Simulation summary

According to HSE06-D3(BJ)//r2SCAN+rVV10, the reaction In(CH3)3(g) → In(CH3)2* + CH3* (dissociative adsorption; In(CH3)2 goes to the N atom and CH3 to the In atom) at two top atoms that face each other across a trough (bare In and bare N) on clean InN(101̄0) surface (in-plane supercell area 1.61 nm²) (remark: not checked against measurements) has an adsorption energy of the reactant before it reacts (negative values mean binding) of -2.10 eV and an energy of the product relative to the separated reactants of -2.34 eV.

At the r2SCAN molecular dynamics level, one impact of a neutral 25 eV Kr atom on bare W(110) (incident along the normal, on a line that passes 0.87 Å from W at the top and 0.84 Å from W 2.1 Å below the top, slab at 0 K, depths below the host's highest atom, negative above it) (remark: one trajectory, not a mean) shows a projectile kinetic energy E_k at time 1.3 fs of 25.04 eV, a projectile kinetic energy E_k at time 9.8 fs of 25.02 eV, a projectile kinetic energy E_k at time 18.4 fs of 24.85 eV, a projectile kinetic energy E_k at time 27 fs of 23.86 eV, a projectile kinetic energy E_k at time 36.2 fs of 17.45 eV and a projectile kinetic energy E_k at time 42.9 fs of 7.21 eV.